DFT results

crystal & space group & case & theory & remark & ΔE_f [eV/atom] \\
\hline
tetragonal CaCoAuGe2 & I-4m2 & - & PET-OMat-S (machine-learned potential) & - & -0.35 \\
hexagonal ScTlCu2O4 & P-6m2 & superlattice, 2/2 stacking & MACE-MPA-0 (machine-learned potential) & - & -1.60 \\
tetragonal ordered HfSi0.5Ge0.5O4 & I-4m2 & superlattice, 1/1 stacking & HSE06 & - & -3.07 \\
monoclinic Ga6N3P2As & Pm & - & PBEsol & - & -0.29 \\
orthorhombic MgCd2Al & Cmcm & - & r²SCAN & doubtful: it includes the strain energy of another functional's geometry & 0.04 \\
orthorhombic Co3Ni3Pt2 & Pmmm & superlattice, 1/1 stacking & LDA & - & -0.04 \\
tetragonal EuLiTeF & P4/nmm & - & SevenNet-0 (machine-learned potential) & - & -2.27 \\
monoclinic Ni2GaSnAl & P2/c & superlattice, 2/2 stacking & vdW-DF2 & doubtful: it includes the strain energy of another functional's geometry & -0.06 \\
EuAuAs & P63/mmc & - & PBEsol & - & -0.96 \\
Cd2Hg2SeTe3 & P3m1 & 4 + 4 superlattice & PBEsol & - & -0.29 \\
hexagonal ordered Ti2Al0.5Ga0.5O & P-6m2 & superlattice, 1/1 stacking & PBEsol & - & -1.57 \\
tetragonal MoCo3Pt4 & I4/mmm & - & r²SCAN & - & -0.17 \\
tetragonal LaNbVSi2C & P4/mmm & superlattice, 2/2 stacking & r²SCAN & - & -0.66 \\
cubic BaPbO3 & Pm-3m & - & SevenNet-l3i5 (machine-learned potential) & - & -1.68 \\
monoclinic Pd2AlSn & P21/c & superlattice, 2/2 stacking & optB88-vdW & doubtful: it includes the strain energy of another functional's geometry & -0.57 \\
trigonal ZnPd3Cu2 & P-3m1 & - & SevenNet-l3i5 (machine-learned potential) & - & -0.32 \\
Mo2Ni3Pt3 & R-3m & 2 + 2 superlattice & r²SCAN & doubtful: it includes the strain energy of another functional's geometry & 0.03 \\
tetragonal ordered ZnS0.5Se0.25Te0.25 & I-4 & - & WC & - & -0.65 \\
tetragonal ordered Hf0.5Ti0.5Fe2Al & P4/nmm & superlattice, 2/2 stacking & PBEsol & - & -0.46 \\
CuHg2BSe2S2 & C2 & 1 + 1 superlattice & r²SCAN & - & -0.26 \\
trigonal YHf2C3 & P-3m1 & - & PBEsol & - & -0.69 \\
trigonal TaMoCu3Ni3 & P3m1 & superlattice, 2/2 stacking & MS-B86bl & doubtful: it includes the strain energy of another functional's geometry & 0.08 \\
trigonal Ca2MgBeSb2H2 & P3m1 & superlattice, 3/3 stacking & TM & - & -0.55 \\
YZrCo2Al & Imm2 & - & LDA & doubtful: it includes the strain energy of another functional's geometry & -0.44 \\
trigonal PdPt2NiSiGe & P3m1 & superlattice, 1/1 stacking & r²SCAN & - & -0.48 \\
CVMo & P-3m1 & 4 + 4 superlattice & PBEsol & - & -0.32 \\
orthorhombic LuScMn2Ru2Si4 & C222 & - & optPBE-vdW & doubtful: it includes the strain energy of another functional's geometry & -0.65 \\
AlInB4 & Pmmm & 1 + 1 superlattice & PET-OMAD-S (machine-learned potential) & - & 0.38 \\
tetragonal VPd2Pt2 & P4/m & superlattice, 1/1 stacking & MS2 & doubtful: it includes the strain energy of another functional's geometry & -0.33 \\
orthorhombic MoWRhCo & Pmmm & superlattice, 1/1 stacking & r²SCAN & - & 0.02 \\
orthorhombic IrGeP & Pmn21 & - & PET-OMAD-S (machine-learned potential) & - & -0.54 \\
orthorhombic TiCoCu & Cmcm & - & r²SCAN & - & -0.20 \\